We ran RPBE on Cu-for-Si substitution at the (112)[1-10] symmetric tilt grain boundary in WSi2 with the C11b structure (one solute per 0.82 nm² of boundary area) (remark: not checked against measurements) and found that its lowest segregation energy, referenced to a substitutional site in bulk WSi2 (negative values favour segregation) is -0.37 eV.